DFT results

| Formula | Space group | System | Method | Remark | Result |
|---|---|---|---|---|---|
| La2FeZnC | P4/mmm | In substituting for Zn, 1 in 6 | DFT (PBEsol) | doubtful | lattice constant a 5.284 Å; lattice constant c 3.658 Å; mean distance from the doped site to its 8 nearest neighbours 3.273 Å; change in volume per atom 1.345 % |
| Hg2Zn2S3Te | P3m1 | - | Stillinger-Weber (force field) | - | volume 24.2 Å³/atom |
| FeCo2Ni | P4mm | - | HISS | - | net moment 1.85 μB/atom |
| TiAu9 | C2/m | (010)-oriented surface, slab thickness = 4.0 Å | HSEsol | doubtful | density of states within about 0.2 eV of the Fermi level 0.308 states/eV per atom |
| half-Heusler TiPtGe | F-43m | Au_Ti defect, 1 out of 8 | hybrid DFT (HSE06) | - | calculated widest gap near the Fermi level 1.005 eV; calculated gap between filled and empty levels 0.000 eV |
| ScAgZrS4 | Imma | neutral V_Zr defect, 28-atom cell, μi = μi(pure element) | hybrid DFT (HSE06) | doubtful: it includes the strain energy of another functional's geometry | defect formation energy 10.80 eV |
| Au5Ag2 | C2/c | (001)-oriented surface, slab thickness = 7.5 Å | hybrid DFT (HSE06) | doubtful: it includes the strain energy of another functional's geometry | surface energy 0.98 J/m2 |
| VHf2TaC4 | R-3m | neutral N interstitial, 32-atom cell | DFT (r2SCAN) | - | largest shift of a host atom 1.453 Å |
| Ti4Co3 | R-3 | neutral V_Ti defect (next to 6 Co and 2 Ti), 28-atom host supercell, Ti-rich regime | PET-OMat-S (machine-learned potential) | - | defect formation energy 1.25 eV |
| VW2GeSi5 | I4mm | (110)-oriented surface, slab thickness = 6.8 Å | DFT (r2SCAN) | - | work function 4.28 eV |
| TiZn | P4/mmm | (101)-oriented surface, slab thickness = 18.0 Å | DFT (LDA) | doubtful: it includes the strain energy of another functional's geometry | surface energy 2.06 J/m2 |
| Fe3RuCo2Ni2 | Fmm2 | - | hybrid DFT (HSE06) | - | calculated band gap 0.00 eV |
| ZnCuMo2O8 | P-1 | - | DFT (r2SCAN) | - | onset of strong absorption (10 per μm) 2.884 eV; reflectance at 589 nm 23.07 %; refractive index at 589 nm 2.838; extinction coefficient at 589 nm 0.161; refractive index at 193 nm 1.973; extinction coefficient at 193 nm 0.950 |
| LuScO2 | R-3m | (11-20)-oriented surface, slab thickness = 5.2 Å | r²SCAN+rVV10 | - | work function 2.93 eV |
| CaCu3Ir4O12 | Im-3 | Ag_Cu defect, 1 out of 6 | DFT (r2SCAN) | - | density of states within about 0.4 eV of the Fermi level 0.632 states/eV per atom |
| Pt9Ge5As | P2_1/m | intermediate pair configuration | DFT (r2SCAN) | doubtful | interaction energy of the pair (negative for attraction) 0.047 eV |
| Ge3Sb2Se3Te3 | Cm | Cu_Ge defect (site 2 of 3), 1 out of 9 | DFT (LDA) | - | density of states within about 0.4 eV of the Fermi level 0.251 states/eV per atom |
| TiMnCoSn | F-43m | neutral Mn-on-Co antisite, 32-atom cell | DFT (PBEsol) | doubtful: the moment doesn't fit the electron count, so bands are partly filled on this k-mesh | density of states within about 0.4 eV of the Fermi level 0.704 states/eV per atom; spin polarisation near the Fermi level -16.44 %; net spin moment of the cell 1.585 μB; largest spin moment on one atom 1.109 μB |
| TiMoSeTe3 | P-1 | neutral Cu_i defect, supercell of 24 atoms | hybrid DFT (HSE06) | doubtful: the average over energy may be far from the value at the Fermi level itself, and can even change the other way | density of states within about 0.4 eV of the Fermi level 0.287 states/eV per atom |
| Hf2AlN | R-3m | (11-20)-oriented surface, slab thickness = 6.3 Å | SOGGA | doubtful: it includes the strain energy of another functional's geometry | surface energy 2.26 J/m2 |
| CaMgLaAg | P4mm | - | DFT (PBEsol) | - | energy of formation -0.17 eV/atom |
| Ge3SeTe2 | P3m1 | P_Se defect, 1 out of 4 | DFT (r2SCAN) | - | lattice constant a 4.037 Å; lattice constant c 11.03 Å; mean distance from the doped site to its 6 nearest neighbours 2.782 Å; change in volume per atom -2.192 % |
| BiTeSe4 | P2/m | - | DFT (LDA) | - | energy of formation -0.05 eV/atom |
| Y2S3 | Pnma | (010)-oriented surface, slab thickness = 7.7 Å | rev-vdW-DF2 | - | electron affinity 4.02 eV |
| Ba2Pd6SnSb | C2/m | neutral Pd vacancy (site 1 of 2), 30-atom cell, from the pure elements | MACE-MPA-0 (machine-learned potential) | - | defect formation energy 0.74 eV |
| AgAl7 | R-3m | neutral H interstitial, 32-atom cell, Ag-rich | SevenNet-0 (machine-learned potential) | - | defect formation energy 0.77 eV |
| Zr3N2 | R-3c | (0001) surface, 10.4 Å film | r²SCAN+rVV10 | - | density of states within about 0.2 eV of the Fermi level 0.656 states/eV per atom |
| BaNiAuP | P4/nmm | (101)-oriented surface, slab thickness = 11.0 Å | DFT (r2SCAN) | - | work function 2.91 eV |
| Cd4HgSSe4 | Imm2 | neutral Cd vacancy (site 2 of 4), 30-atom cell | hybrid DFT (HSE06) | - | calculated widest gap near the Fermi level 1.346 eV; calculated gap between filled and empty levels 0.000 eV |
| HfTiFeIr | F-43m | neutral Hf_Ir defect, 32-atom cell, μi = μi(pure element) | SevenNet-0 (machine-learned potential) | - | defect formation energy 2.90 eV |
| Hf2CoNiSi2 | R3m | neutral Co vacancy, 24-atom cell, from the pure elements | r²SCAN+rVV10 | doubtful: it includes the strain energy of another functional's geometry | defect formation energy 0.42 eV |
| BaSr2In | P4mm | - | PET-OMat-S (machine-learned potential) | - | volume 46.9 Å³/atom |